According to r2SCAN+rVV10, Pt(110) on a Bi2Sn2O7(110) substrate (remark: this method failed a lab check: work of separation) has an interfacial work of separation of 1.05 J m-2.
At the r2SCAN+rVV10 level, Fm-3m Ir(110) on P63/mcm Hf5Al3N(10-10), fit 3 shows an interfacial work of separation of 5.61 J m-2, a shortest interfacial contact distance of 2.48 angstrom and a ΔΦ (Ir relative to Hf5Al3N) of 0.190 eV.
According to r2SCAN+rVV10, Fm-3m LaS(100) on Fm-3m NdS(100) has an interfacial work of separation of 1.63 J m-2, a shortest interfacial contact distance of 2.90 angstrom and a ΔΦ (LaS relative to NdS) of -0.357 eV.
According to r2SCAN+rVV10, NaMgF3(010) on an AlGa3N4(010) [wurtzite (11-20)] substrate has an interfacial work of separation of 1.67 J m-2, a shortest interfacial contact distance of 1.85 angstrom and an interface dipole of -1.10 eV.
At the r2SCAN+rVV10 level, V3B4(001) on a BaZrO3(100) substrate (remark: this method failed a lab check: work of separation) shows an interfacial work of separation of 3.89 J m-2.
According to r2SCAN+rVV10, NiWO4(120) on a triclinic HfZrO4(001) [baddeleyite (001)] substrate has an interfacial work of separation of 1.34 J m-2, a shortest interfacial contact distance of 1.96 angstrom and an interface dipole of 0.460 eV.
At the r2SCAN+rVV10 level, P63/mmc Mg(0001) on P63/mmc Sr(0001) shows an interfacial work of separation of 1.09 J m-2, a shortest interfacial contact distance of 3.34 angstrom and a ΔΦ (Mg relative to Sr) of 1.04 eV.
According to r2SCAN+rVV10, Al(100) on a NaI(100) substrate (remark: this method failed a lab check: work of separation) has an interfacial work of separation of 0.256 J m-2.
According to r2SCAN+rVV10, BaF2(110) on a NdAlO3(10-14) substrate has an interfacial work of separation of 0.909 J m-2, a shortest interfacial contact distance of 1.88 angstrom and an interface dipole of -2.81 eV.
At the r2SCAN+rVV10 level, cubic ZnS(100) on a t-HfO2(001) substrate, fit 2 shows an interfacial work of separation of 0.462 J m-2, a shortest interfacial contact distance of 2.03 angstrom and an interface dipole of 0.531 eV.
According to r2SCAN+rVV10, cubic CuI(110) on a Ca2SnO4(010) substrate has an interfacial work of separation of 1.10 J m-2, a shortest interfacial contact distance of 1.88 angstrom and an interface dipole of 1.78 eV.
According to r2SCAN+rVV10, KMgF3(110) on an orthorhombic perovskite BaTiO3(010) substrate, fit 2 has an interfacial work of separation of 2.21 J m-2, a shortest interfacial contact distance of 2.04 angstrom and an interface dipole of 0.325 eV.
According to r2SCAN+rVV10, R-3c FeBO3(0001) on P21 Te2O5(100) has an interfacial work of separation of 1.51 J m-2, a shortest interfacial contact distance of 1.91 angstrom and an interface dipole of -0.0696 eV.
According to r2SCAN+rVV10, TiN(001) deposited on Sr-terminated SrZrO3(010) (remark: this method failed a lab check: a work of adhesion's change between two substrates) has an interfacial work of separation of 0.960 J m-2, a metal–substrate work of adhesion Wa (not exceeding 2σ_metal) of 0.963 J m-2 and a wetting angle of 117 deg.
According to r2SCAN+rVV10, P63/mmc Ti3AlC2(0001) on Fd-3m Si(100) (remark: this method failed a lab check: work of separation) has an interfacial work of separation of 3.72 J m-2.
According to r2SCAN+rVV10, P63mc InN(11-20) on Pm-3m BaSnO3(110), fit 2 has an interfacial work of separation of 1.49 J m-2, a shortest interfacial contact distance of 2.04 angstrom and an interface dipole of -0.00575 eV.